Simulation summary

Task: estimate the PBEsol+D3 result for ZnAgTe2(110) in I-42d (6.6 Å film).
Answer: workfunction 5.48 eV